DFT results

| Compound | Space group | System | Functional | Remark | Result |
|---|---|---|---|---|---|
| CaBe2Ge2-type LaPt₂Ge₂ | - | r2SCAN structure | r²SCAN with spin–orbit coupling + Boltzmann transport with a constant mean free path | the same calculation in r2SCAN missed its lab check; so anisotropic that a polycrystal's value can lie far from the mean | effective carrier density derived from the magnitude of the averaged Hall coefficient at 295 K 12.1 ×10²² cm⁻³; μ_Hall/ℓ (T = 295 K, MFP ℓ in nm) 0.344 cm²/(V s) |
| H₂SO₄-facilitated water attack on cluster-modeled SiO₂ (Si(OH)₃-OSiH₃) with Si-O bond rupture in an aqueous medium | - | 3 further explicit waters, etchant at 1 mol/L, its parts already together, associative path | LC-ωPBE-D3(BJ)/SMD//B3LYP-D4 | this method missed its lab check | Gibbs free energy barrier at 25 °C (largest rise from the reactants or any preceding minimum) 74.8 kJ/mol; log10 of the per-bond transition state theory rate in s⁻¹ at 25 °C with 1 M preformed etchant complex -0.3 |
| gaseous Si5H12 | - | name: neopentasilane | B2GP-PLYP-D3(BJ)//ωB97X-D3(BJ) | not checked against measurements | EA_ad 0.09 eV; anion vertical electron detachment energy (VEDE) 1.35 eV |
| F-for-O substitution in amorphous In-Ga oxide with 1 In to every 1 Ga | - | at an O site originally bonded to Ga at 1.84 Å, Ga at 1.86 Å, In at 2.08 Å | HISS | a learned potential made the glass; not checked against measurements; one site in one model; includes a lasting rearrangement of the glass | (+/-) thermodynamic transition level below the conduction band edge -0.96 eV |
| reaction FeH(g) → Fe(g) + H(g) | - | - | B2GP-PLYP-D3(BJ)//ωB97X-D3(BJ) | not checked against measurements; spin-contaminated | BDE at 0 K 1.52 eV |
| bare TiN(100) slab | - | reaction [C4H9O3P]H* + MoF6 → [C4H9O3P]MoF5* + HF at a full inhibitor layer of butylphosphonic acid (bound by BuPO3H2 → PC4H10O3* + ½ H2; 5.6 per nm²), 1.78 nm² cell, gas at 10 Pa | transition-state theory on rev-vdW-DF2//r²SCAN+rVV10 | not checked against measurements; from a constrained structure, not a true saddle; its electronic state is in doubt; the adsorbed precursor is ionized, so this holds only at about one per cell; with estimated vibrations | E_a(from adsorbed state, 400 °C) in the Arrhenius rate law 4.45 eV; log k (base 10, k in s⁻¹) for the surface reaction from the adsorbed state at 400 °C -22.5 |
| a-In-Zn-O (cation ratio In:Zn = 1:3) | - | O atom (bonded to 1 In and 2 Zn; 3.24 Å from the defect) at an O vacancy holding one H (charge -1; as H on metal; the missing O was bonded to 1 In and 3 Zn; nearest metals Zn at 2.0 Å, Zn at 2.1 Å, Zn at 2.4 Å, In at 2.5 Å and Zn at 3.1 Å) | HSE06 on r²SCAN geometries | such values missed their lab check; a learned potential made the glass; it may ionize in a larger cell; metals trap two of the electrons, and in HSE06 such forms are almost never as stable as charge +1; includes a lasting rearrangement of the glass | electric quadrupole coupling constant C_Q of the O-17 nucleus 4.52 MHz |
| gaseous Zr(NMe2)(OH)2 | - | name: (dimethylamido)dihydroxozirconium | ωB97M-V without VV10//ωB97X-D3(BJ) | not checked against measurements | mean electronic polarisability at zero frequency 14.7 Å³ |
| gas-phase dissociative ionization e⁻ + Ga(NMe2) → Ga + NMe2⁺ + 2 e⁻ | - | - | B2GP-PLYP-D3(BJ)//ωB97X-D3(BJ) | not checked against measurements; a ground state's spin is unsure; the ion is taken intact, though it has a lower isomer | thermochemical reaction threshold ΔE(0 K) 12.01 eV |
| cleavage of the TiI–Cl bond in gas-phase TiClI | - | - | r²SCAN-D4//ωB97X-D3(BJ) | not checked against measurements | BDE at 0 K 4.97 eV |
| MoSi2 | I4/mmm | free-standing 1.17 nm thick (001) film, 9 atomic layers, both faces Si-terminated and cut 1.29 Å above the next Mo layer, with 9.7 O atoms/nm² adsorbed in an ordered layer on the top face | r2SCAN meta-GGA | partly reconstructed from the ideal cut | O height above the topmost atom of the film 0.73 angstrom; shortest O–Si adsorbate–substrate distance 1.71 angstrom |
| gaseous pentakis(dimethylamido)tantalum (Ta(NMe2)5) | - | N atom (bonded to 2 C and Ta; N-C 1.45 Å, N-Ta 1.98 Å), isolated molecule | RPBE ΔSCF on r²SCAN+rVV10 geometries | its lab check passed, but lacked some of these elements | nitrogen 1s ionisation energy referred to the vacuum level and calibrated against one measured line 403.24 eV; ΔBE(N 1s) vs. gas-phase NH₃ (reference N bonded to 3 H) -2.28 eV |
| SiO₂ (amorphous, 4.1 surface OH per nm²) | - | surface O atom (bonded to Si, and to C of the adsorbate; 0.4 Å below the adsorbate-free surface's top heavy atom) beside reacted CF2 (inserted into a surface Si-O bond), coverage 0.69 per nm² | r²SCAN ΔSCF on r²SCAN+rVV10 geometries | its lab check passed, but had no case like this; one small patch, and a learned potential made the glass; the surface is metastable, as it has a lower form; other products may be lower | E_B(O 1s) (adsorbate-free surface E_vac = 0, calibrated to one experimental line) 538.69 eV; XPS chemical shift of O 1s from the substrate component 0.49 eV; ΔBE_initial(O 1s) vs. substrate peak 0.26 eV; O 1s final-state shift vs. the substrate line 0.23 eV |
| gas-phase reaction SnMe3(CF3) → SnMe3 + CF3 | - | - | ωB97M-V//PBE0-D3(BJ) | - | bond dissociation enthalpy, ΔH_298 301.6 kJ/mol; Gibbs free energy of reaction at 298 K and 1 bar 249 kJ/mol; Gibbs free energy of reaction at 500 K and 1 bar 212 kJ/mol; Gibbs free energy of reaction at 700 K and 1 bar 175 kJ/mol |
| single O₂ molecule in an interstitial position in amorphous 1:2 In-Ga oxide | - | at a site beside a void where it rests at charge 0 as a triplet O2 molecule, with O bonded to no metal, and O bonded to no metal | HISS | a learned potential made the glass; not checked against measurements, and a related check on crystals missed; one site in one model | effective two-electron correlation energy (U_eff) 0.27 eV |
| bare Cu(111) | - | HfI4 adsorbed on a full inhibitor layer of pyridine (bound by pyridine → C5H4N* + ½ H2; 4.7 per nm²), less one molecule per cell,, 1.48 nm² cell, gas at 10 Pa | transition-state theory on r²SCAN+rVV10 | not checked against measurements; the inhibitors move aside, over an unknown barrier; with estimated vibrations | log10 of the equilibrium fractional coverage by the intact molecule at 250 °C, ignoring reactions 0.0 |
| gas-phase dissociative ionization e⁻ + SnH2(NHMe2) → SnH(NHMe2)⁺ + H + 2 e⁻ | - | - | PBE0-D3(BJ)//ωB97X-D3(BJ) | not checked against measurements | thermochemical reaction threshold ΔE(0 K) 8.60 eV |
| surface reaction HCHO(ads) → HCO(ads) + H(ads) on C49-TiSi₂(021) with Si termination (lattice parameters a < c < b) | - | - | harmonic transition-state theory on r²SCAN+rVV10//rev-vdW-DF2 | the same calculation in rev-vdW-DF2 missed its lab check on barriers; the surface itself rearranges | decadic logarithm of the forward rate coefficient in s⁻¹ at 200 °C 1.7; decadic logarithm of the forward rate coefficient in s⁻¹ at 300 °C 3.7; decadic logarithm of the forward rate coefficient in s⁻¹ at 400 °C 5.1 |
| free-standing (011) slab of polar orthorhombic (Pca21) ZrO₂ with 6 cation layers | - | polar axis c, 1×2 cell, with 1 × (O²⁻ added on the positive face and O²⁻ taken off on the negative face) per 76 Å² cell | HSE06 on r²SCAN+rVV10 geometries | not checked against measurements; rough, as the bare film leaves this phase | energy change ΔE on adding charges to the faces of the bare film, per pair (negative if exothermic) 3.057 eV |
| a-Al₂O₃ with an OH site density of 7.2 sites/nm² | - | reaction MoCl5 → MoCl4* + Cl* at a full inhibitor layer of hexafluoroacetylacetone (enol) (bound by Hhfac + OH* → C5HO2F6* + H2O; 2.7 per nm²), less one molecule per cell,, 1.11 nm² cell | r²SCAN+rVV10 | one patch of a glass that a learned potential made; the slab has a lower form | d(Mo–O) of the reacting pair at the TS 2.07 angstrom; d(Cl–Al) of the reacting pair at the TS 2.73 angstrom; d(Mo–Cl) of the reacting pair at the TS 2.43 angstrom; d(O–Al) of the reacting pair at the TS 1.84 angstrom |
| CHCH₂CCCH on Rh(211) | - | - | rev-vdW-DF2 | - | net Bader charge of the adsorbate -0.66 e; adsorption-induced work function shift Δφ for a surface area of 1.07 nm² per adsorbate -0.48 eV; highest-frequency harmonic mode of the adsorbate 2942 1/cm |
| reaction of adsorbed Zn(C₂H₅) with adsorbed MoO₂F₂ to form adsorbed Zn(C₂H₅)F and MoO₂F on Mo(110) | - | - | rev-vdW-DF2 | this method puts whole depositions too far uphill | surface reaction energy ΔE, each adsorbate in its own cell 0.16 eV |
| H₂O₂/InP(110), clean surface | - | coverage 0.68 per nm², intact | ωB97M-V//r²SCAN+rVV10 | the same calculation in r2SCAN+rVV10 missed its lab check; at best metastable, as a reacted form is lower in r2SCAN+rVV10 | E_ads (negative for stable adsorption) -0.89 eV |
| H-capped Si(111) surface, one H per top-layer Si atom | - | reaction Si-H* + Hf(NEtMe)4 → Si-Hf(NEtMe)3* + HNEtMe (ligand exchange on a hydrogen-ended surface), 1.15 nm² cell | r²SCAN+rVV10 | - | length of the newly formed Hf-Si bond in the product 2.86 angstrom |
| clean (110) surface of RuAl | - | C atom (bonded to 3 H and Ga) of intact adsorbed GaMe3, coverage 1.00 per nm² | r²SCAN+rVV10 | at best metastable, as a reacted form is lower | carbon–hydrogen bond length 1.09 angstrom; carbon–gallium bond length 1.98 angstrom; vertical distance above the highest heavy atom of the adsorbate-free surface 3.3 angstrom |
| a-In–Ga–Zn–O with cation ratio In:Ga:Zn = 5:1:6 | - | O atom (bonded to 2 In and 2 Zn; 2.71 Å from the defect) at interstitial H (charge -1; as H on metal; nearest metals Zn at 1.7 Å, Zn at 1.8 Å, In at 2.6 Å, In at 2.9 Å and Ga at 3.0 Å) | HSE06 on r²SCAN geometries | such values missed their lab check; a learned potential made the glass; usually not the lowest form at this charge | electric quadrupole coupling constant C_Q of the O-17 nucleus 2.29 MHz |
| the gas-phase reaction MoCl5 + Si(OH)(OSiH3)3 → Mo(OSi(OSiH3)3)Cl4 + HCl | - | second reactant: a molecular model of a lone silanol; surface modeled: silica | transition-state theory with Eckart tunneling on PW6B95-D3(BJ)//ωB97X-D3(BJ) | not checked against measurements | base-10 logarithm of the limiting high-pressure rate constant k_∞ in cm³ molecule⁻¹ s⁻¹ at 100 °C -16.5; base-10 logarithm of the limiting high-pressure rate constant k_∞ in cm³ molecule⁻¹ s⁻¹ at 200 °C -16.7; base-10 logarithm of the limiting high-pressure rate constant k_∞ in cm³ molecule⁻¹ s⁻¹ at 300 °C -16.7; base-10 logarithm of the limiting high-pressure rate constant k_∞ in cm³ molecule⁻¹ s⁻¹ at 400 °C -16.7 |
| Si-terminated HfSi(210) (lattice constants b < c < a) with adsorbed NH₃ | - | - | rev-vdW-DF2 | this method missed its lab check | adsorption energy (negative values indicate binding) -1.31 eV |
| Fe substitution at W paired with a neighbouring H adatom, free-standing 2D 2H-WS₂ | - | - | r²SCAN+rVV10 with spin–orbit coupling | such values missed their lab check | (-/2-) thermodynamic transition level above the valence band edge 2.41 eV; (-/2-) thermodynamic transition level below the conduction band edge -0.70 eV; ε(-1/-2) vs. vacuum -3.31 eV |
| non-defect Si–Si bond near the interface of Si(001) covered by SiO₂ | - | 0.2 Å into the amorphous SiO2 from interface 2, total charge 0, reaction: Si-Si + H2O → Si-OH + H-Si | HSE06 hybrid DFT | one path at one site in one model; the bonds that change differ from those named; an end point may not be fully relaxed; not checked against measurements | initial-state energy, E_IS, with the lone neutral site and H₂O in the gas phase as the energy zero 0.04 eV; TS energy referenced to the separated reactants, neutral site and gas-phase H₂O 2.42 eV; energy of the final state with respect to the neutral site plus free H₂O 0.48 eV |
| gaseous IrCp(C2Me2)(CO) | - | C2Me2: 2-butyne | ωB97M-V//PBE0-D3(BJ) | - | spin multiplicity of the lowest-energy spin state 1 |
| gaseous TeMe(SMe)⁺ | - | doublet, cation of: (methanethiolato)(methyl)tellurium | ωB97X-D3(BJ) | - | Hirshfeld charge of the tellurium atom 0.56 e; total Hirshfeld charge of the methyl group 0.14 e; Hirshfeld charge on the methanethiolato ligand 0.30 e; unpaired spin population on tellurium from Hirshfeld analysis 0.64; methyl Hirshfeld spin population 0.03; Hirshfeld spin population on the methanethiolato ligand 0.33 |